formula & system & method & remark & minimum energy thermochemically required for the reaction at 0 K [eV] \\
\hline
gas-phase ion-pair formation e⁻ + In(MeCp)Me → In(MeCp)⁺ + CH3⁻ + e⁻ & - & PBE0-D3(BJ)//ωB97X-D3(BJ) & not checked against measurements; a structure keeps a stray imaginary mode & 7.74 \\
gas-phase ion-pair formation e⁻ + SnF(dmamp) → SnF⁻ + dmamp⁺ (rearranged) + e⁻ & dmamp: 1-dimethylamino-2-methyl-2-propoxo & B2GP-PLYP-D3(BJ)//ωB97X-D3(BJ) & not checked against measurements & 8.02 \\
the gas-phase ion-pair formation e⁻ + SnH2(CF3) → SnH2⁺ (as loosely held pieces) + CF3⁻ + e⁻ & - & ωB97M-V//ωB97X-D3(BJ) & not checked against measurements & 7.60 \\
process WH$_{2}$F(g) + e⁻ → WHF(g) + H⁺(g) + 2e⁻ & - & CCSD(T)//ωB97X-D3(BJ) & not checked against measurements & 16.61 \\